Within r2SCAN ΔSCF on r2SCAN+rVV10 geometries, an Al atom (in AlCl; bonded to Cl, and to 3 O of the surface) of the adsorbed product of the step O-H* + O-AlMeCl* → (O)2AlCl* + CH4 (earlier: AlMe2Cl monomer binds at O-H and loses Me as CH4) on hydroxylated alpha-phase Al2O3 (0001) with 15.3 × 10¹⁴ bridging OH groups per cm² (coverage 0.73 per nm²) (remark: its lab check passed, but had no case like this; its calibration, in a metal, may not carry over; the product may have lower forms) is found to have a core-level Al 2p3/2 binding energy (from the vacuum level of the adsorbate-free surface, calibrated to one measured line) of 78.04 eV. The reaction 1/2 O2(g) → O(surface) on O/RuAl(110) with 8.0 O atoms nm⁻² adsorbed on the originally clean surface (1.00 nm² cell) was studied in rev-vdW-DF2//r2SCAN+rVV10 (remark: r2SCAN+rVV10 missed its lab check; a rebuilt layer, which a real surface needn't reach; r2SCAN+rVV10's magnetism here may be an artefact), where its mean reaction energy (from zero up to this coverage) equals -3.67 eV and its mean reaction energy (from 4.0 per nm² up to this coverage) equals -4.18 eV. Within HISS, one Cl atom replacing one O atom in amorphous In-Ga oxide (In:Ga atomic ratio 3:1) (at an O site originally bonded to Ga at 1.89 Å, Ga at 1.98 Å, In at 2.15 Å, In at 2.45 Å) (remark: a learned potential made the glass; not checked against measurements; one site in one model) is found to have a reaction energy of filling the O vacancy (negative if favourable) (from ½Cl2, charge 0 when empty and +1 when filled, Fermi level at the conduction band minimum) of -1.82 eV and a reaction energy of filling the O vacancy (negative if favourable) (from ½Cl2, charge +2 when empty and +1 when filled, Fermi level at the conduction band minimum) of -0.82 eV. Within harmonic transition-state theory on rev-vdW-DF2, the loss of one H atom from adsorbed HCOO to the Ru(10-11) surface, leaving CO2* and H* (remark: this method missed its lab check on barriers) is found to have a log10 of the forward rate constant in s⁻¹ (200 °C) of 8.0, a log10 of the forward rate constant in s⁻¹ (300 °C) of 8.8, a log10 of the forward rate constant in s⁻¹ (400 °C) of 9.3 and a log10 of the backward rate constant in s⁻¹ (300 °C, per site at unit coverages) of 7.3. The band of the scissor of NH2 bonded to Si (2 modes per cell) at the reacting site before the step N-H* + SiMe2(NMe2)2 → N-SiMe(NMe2)2* + CH4 on β-Si3N4(0001) with NH2 and NH coverages of 6.0 and 6.0 nm⁻² (1.5 nm² cell) was studied in r2SCAN+rVV10 (remark: not checked against measurements), where its infrared intensity (per cell, field normal to the surface) equals 62 km/mol. Within r2SCAN+rVV10 + SOC, Te-site vacancy in a freestanding trigonal-prismatic (2H) MoTe2 monolayer (remark: such values missed their lab check) is found to have a transition level above valence band (-1/-2) of 1.61 eV, a transition level below conduction band (-1/-2) of -0.58 eV and a transition level relative to the vacuum level (-1/-2) of -3.33 eV. 4H-SiC (P63mc) with Sb on 1.56% of the C sites (7.6×10²⁰ cm⁻³) (periodic array of neutral dopants, site beside 4 Si (hexagonal), at the undoped r2SCAN lattice, site symmetry 3m, no spin-orbit coupling) was studied in DFT (r2SCAN) (remark: not checked against measurements; another form is close in energy, and other methods may prefer it; the valence band edge is ill-defined), where its calculated mean energy of the impurity band in the gap (above the valence band edge) equals 0.19 eV, its calculated bottom of the impurity band in the gap (above the valence band edge) equals 0.09 eV, its calculated top of the impurity band in the gap (above the valence band edge) equals 0.33 eV, its filling of the impurity band in the gap equals 100 %, its share on Sb of the impurity band in the gap equals 26 % and its share on Sb's neighbors of the impurity band in the gap equals 10 %. Within HSE06-D3(BJ)//r2SCAN+rVV10, the reaction GeH2(g) + H* → GeH3* (insertion in a surface bond) at a surface Ge atom next to Si on hydrogen-terminated Si(001)-2×1 surface (2.36 nm² cell) (remark: not checked against measurements) is found to have an adsorption energy before reaction (negative if bound) of -1.13 eV and a reaction energy (from the separated reactants to the product) of -2.42 eV. Ga replacing In in cubic In2O3 (charge +1, spin 1/2, on the In site with 6 O at a mean 2.18 Å, about C1 symmetry, nucleus: O with 1 Ga at 2.13 Å and 2 In at 2.23 to 2.34 Å, with the most spin) was studied in r2SCAN on HSE06 geometries (remark: in a test radical the isotropic part was over 25% off the all-electron value), where its isotropic ¹⁷O hyperfine coupling a equals -74.9 MHz and its axial ¹⁷O hyperfine coupling b (A∥ = a + 2b) equals -93.2 MHz. the (10-10) 180° domain wall in wurtzite Al0.926Zn0.037Ti0.037N (the zigzag inversion boundary IDB*, one random arrangement of 216 sites) was studied in HSE06 on r2SCAN+rVV10 geometries (remark: not checked against measurements), where its wall energy equals 227 mJ/m² and its mean barrier for the wall to move one step, held flat equals 485 mJ/m². Within binary-encounter-Bethe (BEB) theory on Hartree-Fock orbitals with an ωB97M-V threshold, gaseous NMe (name: methylnitrogen) (remark: not checked against measurements) is found to have an electron-impact ionization rate coefficient (Maxwellian electrons, kT = 2 eV) of 6.4e-17 m³/s, an electron-impact ionization rate coefficient (Maxwellian electrons, kT = 3 eV) of 6.1e-16 m³/s, an electron-impact ionization rate coefficient (Maxwellian electrons, kT = 5 eV) of 4.6e-15 m³/s and an electron-impact ionization rate coefficient (Maxwellian electrons, kT = 10 eV) of 2.7e-14 m³/s. Within CCSD(T)//ωB97X-D3(BJ), the gas-phase dissociative ionization e⁻ + SnH3Ph → SnH2Ph + H⁺ + 2 e⁻ (remark: not checked against measurements) is found to have a thermochemical threshold energy at 0 K of 16.79 eV. Within rev-vdW-DF2, the elementary step CCC* + * → C2* + C* on Rh(111) (remark: this method missed its lab check; the barrier may be too low, as DFT didn't follow the whole path) is found to have an activation barrier from the adsorbed reactant of 1.17 eV. Within rev-vdW-DF2, a bilayer of MoSSe (S-Mo-Se from the bottom) on MoSSe (Se-Mo-S from the bottom) in AbA BcB stacking (sites lettered from the bottom, anions in capitals, in an applied vertical field D/ε0, positive upward, atoms held fixed, steps are vacuum above minus below, without the applied field's own drop) (remark: not checked against measurements) is found to have an electrostatic potential step at -2 V/nm of -2261.9 mV, an electrostatic potential step at -1 V/nm of -1168.5 mV, an electrostatic potential step at -0.4 V/nm of -513.0 mV, an electrostatic potential step at 0 V/nm of -75.6 mV, an electrostatic potential step at 0.4 V/nm of 361.7 mV and an electrostatic potential step at 1 V/nm of 1017.2 mV. Within rev-vdW-DF2, an adlayer of atomic O on Cu(111) (0.9 nm² cell) (remark: the surface itself rearranges; at best metastable in rev-vdW-DF2; lies above a mixture of thinner and denser layers in rev-vdW-DF2; may be far too high, as forms that rebuild the surface were set aside) is found to have a mean formation energy per adsorbate (11.1 per nm², against O2(g)) of -1.13 eV. Within binary-encounter-Bethe (BEB) theory on Hartree-Fock orbitals with an ωB97M-V threshold, gaseous Os(OH)3 (name: trihydroxoosmium) (remark: not checked against measurements; Hartree-Fock's electronic state may differ from DFT's) is found to have a total electron-impact ionization cross section at 10 eV of 0.133 Å², a total electron-impact ionization cross section at 12 eV of 0.550 Å², a total electron-impact ionization cross section at 15 eV of 1.37 Å², a total electron-impact ionization cross section at 20 eV of 3.32 Å², a total electron-impact ionization cross section at 30 eV of 6.54 Å² and a total electron-impact ionization cross section at 50 eV of 9.43 Å².